Simulation summary

| crystal | symmetry | case | method | remark | result |
|---|---|---|---|---|---|
| monoclinic CuBi3O6 | #10 | (110) slab, 12.6 Å thick layer | HSE06 | - | surface energy 0.3 J m⁻² |
| Mn3Fe2Ge3 | Fmmm | - | optB86b-vdW+SOC | - | magnetic moment per atom 0.4 μ_B/atom |
| monoclinic Cs2CaCd2S4 | #12 | (010) slab, 8.4 Å thick layer | r²SCAN+D3(BJ) | - | calculated E_gap 1.9 eV |
| orthorhombic FePt3Cu2 | #65 | - | r2SCAN | without LO-TO splitting | highest Γ-point phonon frequency 244 cm^-1 |
| AlB2-type CrB2 | - | tin at the chromium position (Sn_Cr), 1/8 substitution | HSE06 | - | density of states N(E) averaged over approximately EF ± 0.4 eV 0.193 states/eV per atom; spin polarisation near the Fermi level 31.14 %; total magnetization of the cell 16.8 μ_B; highest spin magnetic moment among all atomic sites 2.652 μ_B |
| BaMg8Al4 | I4/mmm | - | PBEsol | - | density of states N(E) averaged over approximately EF ± 0.4 eV 0.401 states/eV per atom |
| tetragonal Mg6LaCu2 | #123 | manganese at the copper position (Mn_Cu), with 25% manganese | rMS-RPBEl | - | total magnetization of the cell 3.644 μ_B; highest spin magnetic moment among all atomic sites 3.929 μ_B |
| AuRbTe | P6_3/mmc, hexagonal | K-on-Rb substitution, substituted fraction x = 1/8 | HSE03 | - | calculated HOMO-LUMO energy gap ΔEHL 0.000 eV |
| Sc3P | Pnma | - | r2SCAN | - | lattice parameter a 6.788 Å; unit cell dimension b 8.436 Å; unit cell dimension c 5.766 Å; ρ_calc 3.336 g/cm3; average nearest-neighbor distance 2.670 Å; shortest interatomic contact 2.656 Å |
| PdTa2Te6 | C2/m | - | r²SCAN+rVV10 | - | lattice parameter a 13.69 Å; unit cell dimension b 3.603 Å; unit cell dimension c 11.28 Å |
| trigonal GaAlSeS | #156 | - | r2SCAN | - | calculated E_gap 1.8 eV |
| trigonal AuSnAs | #156 | (11-20) slab, 9.8 Å thick layer | optB88-vdW | doubtful: it includes the strain energy of another functional's geometry | surface energy 0.7 J m⁻² |
| hexagonal Zr2V3Pt | #194 | neutral vanadium vacancy defect (Va_V), 36-atom host supercell | r²SCAN+SOC | - | density of states N(E) averaged over approximately EF ± 0.4 eV 0.958 states/eV per atom |
| ScBi2S4Br | C2/m | neutral S-on-Bi antisite, 48-atom cell, from the pure elements | PBEsol | doubtful: it relaxed to a cell whose proportions differ from the given one's by over 8% | formation enthalpy 2.7 eV |
| Ta3WMn2 | - | (101) film, about 12 Å thick ({310} on the underlying cubic axes), with Fe for the outermost Mn | HISS | doubtful: the result may owe much to the strain of another method's geometry | workfunction 4.3 eV |
| tetragonal Cs2MgI4 | #139 | (100) slab, 5.8 Å thick layer | PBEsol | - | EA 2.3 eV |